compound; space group; system; theory; remark; electron affinity [eV]
BaGaAlSe4; P4/nbm; (100) surface, ending in 2 Se over BaGaAl, from the bulk band edges; hybrid DFT (HSE06); -; 3.6
pyrochlore Lu2Ti2O7(110); -; terminated by half a plane of LuTi over 2 O, from the bulk band edges; DFT (r2SCAN); -; 3.3
KPrF4; Pnma; (100) surface, ending in half a plane of F over 2 F and F, from the bulk band edges; hybrid DFT (HSE06); 4f levels left out; 0.2
Cd1 Mg2 Se2 Te1(310); #36; terminated by MgCdTeSe over MgSe, from the bulk band edges; hybrid DFT (HSE06); -; 3.7
ZrSe3; Cmcm; (130) surface, ending in Se over Se and ZrSe, from the bulk band edges; hybrid DFT (HSE06); -; 4.6
tetragonal SrSnO3; I4/mcm; (001) surface, ending in SnO2 over SrO, from the bulk band edges; hybrid DFT (HSE06); -; 3.1
Ag4MnSb2S6; P21/c; (001) surface, ending in S over Sb, from the bulk band edges; hybrid DFT (HSE06); -; 3.8
Fe1 O6 Pd1 Te1(100); #102; terminated by O over 2 O, from the bulk band edges; hybrid DFT (HSE06); -; 6.0
Ir3 La1 Si7(0001); #167; terminated by 3 Si over Ir3Si, from the bulk band edges; hybrid DFT (HSE06); -; 4.6
As4 Ge1 Zn2(101); #62; terminated by Zn2As over As, from the bulk band edges; hybrid DFT (HSE06); -; 3.8
Al1 Lu1 O3(130); #74; terminated by half a plane of LuO over O, from the bulk band edges; DFT (r2SCAN); -; 1.2
Bi1 O11 Sr2 V3(100); #2; terminated by O over O, from the bulk band edges; DFT (r2SCAN); -; 3.8